First-principles data

According to LAK on r2SCAN geometries, Ga-doped 3C-SiC (F-43m) with 3.7% of the C sites substituted (1.8×10²¹ cm⁻³) (periodically doped with neutral impurities, r2SCAN cell parameters from before doping, excluding SOC) (remark: not checked against measurements; the valence band edge is ill-defined) has a calculated mean energy of the minority-spin Ga p level in the gap (above the valence band edge) of 1.20 eV, a calculated bottom of the minority-spin Ga p level in the gap (above the valence band edge) of 0.31 eV, a calculated top of the minority-spin Ga p level in the gap (above the valence band edge) of 1.81 eV, a filling of the minority-spin Ga p level in the gap of 68 % and a share on Ga of the minority-spin Ga p level in the gap of 31 %.